Calculated properties

amorphous SiO2 with 4.1 OH per nm², inhibitor layer of isopropanol (bound by iPrOH → C3H7O* + H*, opening a bond of the surface), 1.45 nm² cell, 0.7 molecules per nm² by r2SCAN+rVV10 (remark: one patch of a glass that a learned potential made; sensitive to the site; the slab has a lower form; this layer may not form) → average length of the O–Si bonds anchoring the molecules to the surface 1.63 Å, mean Bader (QTAIM) charge of a molecule's largest adsorbed fragment -0.80 e, inhibitor-induced change in the dipole moment of the cell, relative to the uninhibited surface, positive if its positive end points away from the surface 0.39 e Å